formula	symmetry	case	functional	density of states within about 0.4 eV of the Fermi level [states/eV per atom]
ScHf3C2Te2	P-3m1	P-3m1 order with 0% unlike pairs	HSE06	0.218